* Ga₃Pd₂Sc in P6/mmm, hexagonal: r²SCAN elastic stiffness C11 195 GPa, elastic stiffness C12 84.6 GPa, elastic stiffness C13 86.0 GPa, elastic stiffness C33 272 GPa, elastic stiffness C44 57.1 GPa
* SrAu12Al6 in R-3m: r²SCAN electric field gradient Vzz at Sr -6.73 ×10²¹ V/m², asymmetry parameter of the electric field gradient at Sr 0.00, Sr NQCC (absolute value) 49.6 MHz, maximum strontium nuclear quadrupole resonance (NQR) frequency 8.27 MHz, electric field gradient Vzz at Al 1.04 ×10²¹ V/m², asymmetry parameter of the electric field gradient at Al 0.66
* Fr2RuF6 in P-3m1: r2SCAN shifted to the HSE06 gap n⊥c (λ = 589 nm) 1.65, real part of the refractive index for E ∥ c at 589 nm 1.62
* rock-salt holmium monotelluride in Fm-3m, cubic: r2SCAN+rVV10 unscreened free-carrier plasma energy ħω_p 6.11 eV, position of the lowest plasmon resonance 14.13 eV, localized surface plasmon resonance quality factor −ε1/ε2 at 633 nm 0.80, solar absorptance at zero transmittance 40 %, visible light transmittance of a 10 nm film 72 %, mean interband ε″ (800–2500 nm) 2.3
* ZnGa8Al5 in I-4: r²SCAN Zn 3d partial density of states at the Fermi level per eV per Zn atom 0.009, Ga 4s partial density of states at the Fermi level per eV per Ga atom 0.11, Ga 4p partial density of states at the Fermi level per eV per Ga atom 0.23, Al 3p partial density of states at the Fermi level per eV per Al atom 0.24
* Ba2Au4Ga3Sb in P-4m2: r²SCAN N(EF) 0.57 per eV per atom
* CaMg2Ga2 in I4/mmm: r²SCAN absorptive part of the interband relative permittivity at 0.5 eV 25, absorptive part of the interband relative permittivity at 0.75 eV 15, absorptive part of the interband relative permittivity at 1 eV 12, absorptive part of the interband relative permittivity at 1.25 eV 17, absorptive part of the interband relative permittivity at 1.5 eV 35, absorptive part of the interband relative permittivity at 2 eV 16
* RhCoV₂Ge₂ in Pm, monoclinic: r2SCAN shifted to the HSE06 gap static index of refraction (electronic only) 4.65, high-frequency dielectric constant ε∞ 21.6, index of refraction at 589 nm 7.58, double refraction at long wavelengths 0.079, 589 nm birefringence 0.467, optical absorption edge at 1 μm⁻¹ (direct transitions only) 1.58 eV